Simulation summary

rev-vdW-DF2 run on adsorbed O atom on NiSi(010) with mixed Ni–Si termination, axes b < a < c, 1.7 O atoms/nm², most stable site finished: z(O) − z(top atoms of clean surface) = 1.04 Å, d_min(O–Si) = 1.72 Å, O Bader charge = -1.53 e
rev-vdW-DF2 run on O/Ru(10-15) (stepped surface), the most weakly bound atom of an adsorbed layer of 4.9 O atoms/nm² (5 per cell), with the others left on the surface, most stable site finished: z(O) − z(top atoms of clean surface) = 0.78 Å, d_min(O–Ru) = 1.99 Å, nearest-neighbor O–O distance between this atom and the rest of the layer = 2.71 Å, O Bader charge = -0.80 e
rev-vdW-DF2 run on oxygen interstitial in the subsurface region of W(110), the most weakly bound atom of an adsorbed layer of 5.3 O atoms/nm² (3 per cell), with the others left on the surface, most stable site up to 2.15 Å deep (remark: metastable, as a structure with another adatom moved lies lower) finished: z(O) − z(top atoms of clean surface) = -0.67 Å, d_min(O–W) = 1.97 Å, nearest-neighbor O–O distance between this atom and the rest of the layer = 2.71 Å, O Bader charge = -1.23 e